## vacuum-separated Hf$_{0.5}$Zr$_{0.5}$O$_2$ (101) slab containing 8 cation planes and constructed from the non-centrosymmetric orthorhombic structure (space group Pca2_1), polar axis c, Hf and Zr in alternate planes, with 1 × (3 O replaced by 2 N) on each face per 37 Å² cell, faces named by its polarization as cut
LDA on r2SCAN+rVV10 geometries results
remark: not checked against measurements; the film left that phase as it relaxed, and what it became depends on the search; the bare film is only metastable
formation energy from the clean slab per 2 N substituted for 3 O (NH$_3$ consumed, H$_2$O released, negative if exothermic): 4.227 eV

## vacuum-separated ZrO$_2$ (001) slab containing 8 cation planes and constructed from the non-centrosymmetric orthorhombic structure (space group Pca2_1), spontaneous polarization along c, positive termination gains 1 F⁻ and negative termination has 1 O swapped for F, both per 27 Å²
one-shot HSE06 on r2SCAN+rVV10 orbitals and geometries results
remark: not checked against measurements; rough, as the bare film leaves this phase
surface charge-pair formation energy E$_f$ with respect to the clean film (per pair, HF in, H$_2$O out, favorable if negative): -0.883 eV

## a free-standing (101) film of 8 cation layers cut from polar orthorhombic (Pca21) HfO2, polar axis c, with 1 × (O replaced by 2 Cl) on each face per 36 Å² cell
LDA on r2SCAN+rVV10 geometries results
remark: not checked against measurements; includes the effect of the field from its faces' net charge; the bare film is only metastable; it may have no barrier to the lower form; only metastable
oxygen-to-chlorine substitution energy of the bare film per O replaced by 2 Cl (reactant HCl, byproduct H$_2$O, negative if favorable): -2.717 eV